Simulation summary

Q: What does PBEsol+DMFT at 600 K, paramagnetic give for orthorhombic V3(BO3)2 (space group Pnnm) (double counting: following, bands: pbesol, kelvin: 600)?
A: The gap of the paramagnet by DMFT is 3.2 eV, the paramagnet's largest lasting local moment along one axis by DMFT is 2.95 μB and the largest instantaneous local moment along one axis by DMFT is 3.02 μB.

Q: What does PBEsol+DMFT at 600 K, paramagnetic give for tetragonal Co2Ge3S8 (space group P-4) (double counting: following, bands: pbesol, kelvin: 600)?
A: The gap of the paramagnet by DMFT is 1.9 eV, the paramagnet's largest lasting local moment along one axis by DMFT is 2.77 μB and the largest instantaneous local moment along one axis by DMFT is 2.82 μB.